Computed values

At the r2SCAN level, Sc2Ni2Al (C2/c) shows a colour CIELAB (L*) of 77, a colour CIELAB (a*) of 3, a colour CIELAB (b*) of 1 and a colour CIELAB (C*) of 3.

At the r2SCAN level, Zr2BeP (P2_1/m) shows a colour CIELAB (L*) of 73, a colour CIELAB (a*) of 2, a colour CIELAB (b*) of 2 and a colour CIELAB (C*) of 3.

At the r2SCAN level, Pd8Ga2Si (C2/m) shows a colour CIELAB (L*) of 80, a colour CIELAB (a*) of -1, a colour CIELAB (b*) of 6 and a colour CIELAB (C*) of 6.

According to r2SCAN, Fe3Co4Ga (P4/mmm) has a colour CIELAB (L*) of 80, a colour CIELAB (a*) of 0.00, a colour CIELAB (b*) of 4 and a colour CIELAB (C*) of 4.

According to r2SCAN, Mn3FeIr4 (Pmmm) has a colour CIELAB (L*) of 85, a colour CIELAB (a*) of 0.00, a colour CIELAB (b*) of -1 and a colour CIELAB (C*) of 1.

According to r2SCAN, Ti2PtGa2 (P4/mbm) has a colour CIELAB (L*) of 78, a colour CIELAB (a*) of -2, a colour CIELAB (b*) of 2 and a colour CIELAB (C*) of 3.

At the r2SCAN level, Sr2Rh2Sn3 (C2/m) shows a colour CIELAB (L*) of 73, a colour CIELAB (a*) of 1, a colour CIELAB (b*) of -1 and a colour CIELAB (C*) of 1.

According to r2SCAN, Sc2Zr3 (R-3m) has a colour CIELAB (L*) of 78, a colour CIELAB (a*) of 2, a colour CIELAB (b*) of 3 and a colour CIELAB (C*) of 4.

At the r2SCAN level, Ca3Ru4Si4 (I-43m) shows a colour CIELAB (L*) of 70, a colour CIELAB (a*) of 0.00, a colour CIELAB (b*) of 6 and a colour CIELAB (C*) of 6.

At the r2SCAN level, ScMgAu2Ga2 (P-3m1) shows a colour CIELAB (L*) of 75, a colour CIELAB (a*) of 3, a colour CIELAB (b*) of 0.00 and a colour CIELAB (C*) of 3.

According to r²SCAN+rVV10, Zr2TiTe6 (C2/m) has a colour CIELAB (L*) of 64, a colour CIELAB (a*) of 6, a colour CIELAB (b*) of 1 and a colour CIELAB (C*) of 6.

At the r2SCAN level, Y3Zr2TaN6 (C2/m) shows a colour CIELAB (L*) of 87, a colour CIELAB (a*) of -8, a colour CIELAB (b*) of 68 and a colour CIELAB (C*) of 68.

At the r2SCAN level, Mg2Ir3Al9 (Cmcm) shows a colour CIELAB (L*) of 76, a colour CIELAB (a*) of 1, a colour CIELAB (b*) of 6 and a colour CIELAB (C*) of 6.

According to r2SCAN, Pd4Cu3Ga (I4/mmm) has a colour CIELAB (L*) of 82, a colour CIELAB (a*) of 1, a colour CIELAB (b*) of 7 and a colour CIELAB (C*) of 7.

According to r2SCAN, Ti4GaSi7 (I-4m2) has a colour CIELAB (L*) of 78, a colour CIELAB (a*) of 0.00, a colour CIELAB (b*) of 2 and a colour CIELAB (C*) of 2.

At the r2SCAN level, Ca2Pd3AuSb4 (P-4m2) shows a colour CIELAB (L*) of 68, a colour CIELAB (a*) of 8, a colour CIELAB (b*) of -2 and a colour CIELAB (C*) of 9.

At the r2SCAN level, Zr3NiGa3 (C2/m) shows a colour CIELAB (L*) of 73, a colour CIELAB (a*) of 2, a colour CIELAB (b*) of 3 and a colour CIELAB (C*) of 4.

According to r2SCAN, Ca2Ag2Sn3 (Cmcm) has a colour CIELAB (L*) of 76, a colour CIELAB (a*) of -2, a colour CIELAB (b*) of -2 and a colour CIELAB (C*) of 2.

According to r²SCAN+rVV10, Y3Se4 (C2/m) has a colour CIELAB (L*) of 45, a colour CIELAB (a*) of -2, a colour CIELAB (b*) of -14 and a colour CIELAB (C*) of 14.

According to r2SCAN, Y6Ni2Te (Immm) has a colour CIELAB (L*) of 74, a colour CIELAB (a*) of 1, a colour CIELAB (b*) of 0.00 and a colour CIELAB (C*) of 1.

According to r2SCAN, FeNi4Cu (Pmmm) has a colour CIELAB (L*) of 85, a colour CIELAB (a*) of -1, a colour CIELAB (b*) of 3 and a colour CIELAB (C*) of 3.

At the r2SCAN level, Y4RuIr3 (P4/mmm) shows a colour CIELAB (L*) of 74, a colour CIELAB (a*) of 7, a colour CIELAB (b*) of 15 and a colour CIELAB (C*) of 17.

At the r2SCAN level, MgPd2Zn5 (Pbam) shows a colour CIELAB (L*) of 83, a colour CIELAB (a*) of 1, a colour CIELAB (b*) of 4 and a colour CIELAB (C*) of 4.

According to r2SCAN, Sr2Ag2Ge (C2/m) has a colour CIELAB (L*) of 78, a colour CIELAB (a*) of -3, a colour CIELAB (b*) of 8 and a colour CIELAB (C*) of 8.